YTi2Ir2, (100) film, about 8 Å thick (on the ordered crystal's own axes), with Co for the outermost Ir; DFT-PBEsol; workfunction: 3.4 eV
tetragonal TaGa2Al in No. 139, (100) facet, 3.8 Å film; DFT-HSE06; workfunction: 4.2 eV
TiRhAs, (110) film, about 8 Å thick (on the ordered crystal's own axes), with Bi for the outermost As; WC; workfunction: 3.9 eV
tetragonal VW4Si3 in No. 140, (101) facet, 6.4 Å film; HISS; workfunction: 4.6 eV
orthorhombic TiV2WN2 in No. 44, (100) facet, 7.9 Å film; r²SCAN+SOC; workfunction: 3.6 eV
tetragonal Mg3Sc4Hf in No. 123, (110) facet, 6.8 Å film; DFT-PBEsol; workfunction: 3.4 eV
tetragonal TaRu3Al2 in No. 123, (110) facet, 8.7 Å film; r²SCAN+SOC; workfunction: 4.7 eV
cubic MgIrAgIn in No. 216, (110) facet, 6.8 Å film; v2-sregTM; workfunction: 4.4 eV
MnNi2Al3, (110) film, about 8 Å thick; TM; workfunction: 4.8 eV
monoclinic La2Mo2C3 in No. 12, (010) facet, 3.4 Å film; DFT-PBEsol; workfunction: 2.2 eV
Mg4In5Ga, (001) film, about 14 Å thick (on the ordered crystal's own axes), with Pb for the outermost In; BEEF-vdW; workfunction: 4.0 eV
orthorhombic TaWMo2 in No. 71, (010) facet, 4.5 Å film; DFT-r2SCAN; workfunction: 4.6 eV
tetragonal Pt2CuIn in No. 139, (100) facet, 6.0 Å film; DFT-PBEsol; workfunction: 4.8 eV
Mg5In in Amm2, (100) surface, 6.5 Å film; DFT-HSE06; workfunction: 3.3 eV
monoclinic NbP2 in No. 12, (010) facet, 6.5 Å film; DFT-r2SCAN (remark: doubtful); workfunction: 4.6 eV
Sr2ZnPAs, (100) film, about 14 Å thick (on the ordered crystal's own axes), with Bi for the outermost P; EV93; workfunction: 2.8 eV